DFT results

HfCp2Me2 adsorbed on bare Ru(0001) (coverage 0.99 per nm², intact) was studied in rev-vdW-DF2 (remark: the same calculation in r2SCAN+rVV10 missed its lab check; at best metastable, as a reacted form is lower in r2SCAN+rVV10), where its adsorption energy (negative if bound) equals -1.66 eV.
hydrogen adatom on amorphous Al<sub>2</sub>O<sub>3</sub> with a surface OH density of 7.2 per nm² (coverage 0.90 per nm²) was studied in rev-vdW-DF2//r2SCAN+rVV10 (remark: not checked against measurements; a self-trapped state could be lower; one small patch, and a learned potential made the glass; the surface is metastable, as it has a lower form; a bond of the surface opens), where its adsorption energy (negative if bound) equals -0.55 eV and its adsorption energy (against half a free H2 molecule) equals 1.88 eV.